Simulation summary

the gas-phase dissociative electron attachment e⁻ + Rh(iPr-amd) → Rh + iPr-amd⁻, iPr-amd: N,N'-diisopropylacetamidinato
functional: B2GP-PLYP-D3(BJ)//ωB97X-D3(BJ)
remark: not checked against measurements; a ground state's spin is unsure; an atom's spin-orbit lowering may be too small
thermochemical threshold energy at 0 K: 1.16 eV

the gas-phase ion-pair formation e⁻ + 1,3-C4H6 → CH2CHCCH2⁺ + H⁻ + e⁻, parent molecule: 1,3-butadiene
functional: B2GP-PLYP-D3(BJ)//ωB97X-D3(BJ)
remark: not checked against measurements
thermochemical threshold energy at 0 K: 11.12 eV

gas-phase DEA reaction TeBr4 + e⁻ → TeBr3⁻ + Br
functional: r²SCAN-D4//ωB97X-D3(BJ)
remark: not checked against measurements
thermochemical threshold energy at 0 K: -1.74 eV

gas-phase dissociative ionization e⁻ + InCpMe → InMe⁺ + Cp + 2 e⁻
functional: r²SCAN-D4//ωB97X-D3(BJ)
remark: not checked against measurements
thermochemical threshold energy at 0 K: 8.54 eV

gas-phase ion-pair formation e⁻ + BCl2(dmae) → BCl(dmae)⁺ + Cl⁻ + e⁻, dmae: 2-dimethylaminoethoxo
functional: r²SCAN-D4//ωB97X-D3(BJ)
remark: not checked against measurements
thermochemical threshold energy at 0 K: 5.85 eV

gas-phase dissociative ionization e⁻ + WO2(NMe2)2 → WO(NMe2)2⁺ + O + 2 e⁻
functional: ωB97M-V//ωB97X-D3(BJ)
remark: not checked against measurements
thermochemical threshold energy at 0 K: 13.47 eV

reaction RuF3Cl(g) + e⁻ → RuF3⁺(g) + Cl(g) + 2e⁻
functional: B2GP-PLYP-D3(BJ)//ωB97X-D3(BJ)
remark: not checked against measurements; a ground state's spin is unsure
thermochemical threshold energy at 0 K: 12.99 eV

gas-phase dissociative ionization e⁻ + Ru(CO)3(NMe3) → Ru(CO)2(NMe3)⁺ (rearranged) + CO + 2 e⁻
functional: r²SCAN-D4//ωB97X-D3(BJ)
remark: not checked against measurements
thermochemical threshold energy at 0 K: 8.29 eV

reaction MoCl3Br2(g) + e⁻ → MoCl2Br2⁺(g) + Cl(g) + 2e⁻
functional: CCSD(T)//ωB97X-D3(BJ)
remark: not checked against measurements; some of this molecule's thresholds have a large triples correction
thermochemical threshold energy at 0 K: 10.43 eV

gas-phase dissociative electron attachment e⁻ + GeMeI2 → GeMeI⁻ + I
functional: PBE0-D3(BJ)//ωB97X-D3(BJ)
remark: not checked against measurements
thermochemical threshold energy at 0 K: 0.32 eV

gas-phase dissociative electron attachment e⁻ + nBuOH → CH2CH2OH⁻ + C2H5, parent molecule: 1-butanol
functional: B2GP-PLYP-D3(BJ)//ωB97X-D3(BJ)
remark: not checked against measurements
thermochemical threshold energy at 0 K: 3.06 eV

gas-phase ion-pair formation e⁻ + BCl(OEt) → BCl⁻ + OEt⁺ (rearranged) + e⁻
functional: r²SCAN-D4//ωB97X-D3(BJ)
remark: not checked against measurements
thermochemical threshold energy at 0 K: 10.56 eV

dissociative electron attachment to gas-phase SiF2(NH2) forming NH2⁻ and SiF2
functional: ωB97M-V//ωB97X-D3(BJ)
remark: not checked against measurements
thermochemical threshold energy at 0 K: 1.71 eV

gas-phase dissociative electron attachment e⁻ + AcOMe → CH3CO⁻ + OCH3, parent molecule: methyl acetate
functional: B2GP-PLYP-D3(BJ)//ωB97X-D3(BJ)
remark: not checked against measurements
thermochemical threshold energy at 0 K: 3.89 eV

gas-phase reaction e + SiCl3Br → SiCl3 + Br⁺ + 2e
functional: CCSD(T)//ωB97X-D3(BJ)
remark: not checked against measurements
thermochemical threshold energy at 0 K: 15.59 eV

gas-phase dipolar dissociation e⁻ + Nb(OH) → Nb⁺ + OH⁻ + e⁻
functional: PBE0-D3(BJ)//ωB97X-D3(BJ)
remark: not checked against measurements; an atom's spin-orbit lowering may be too small
thermochemical threshold energy at 0 K: 9.88 eV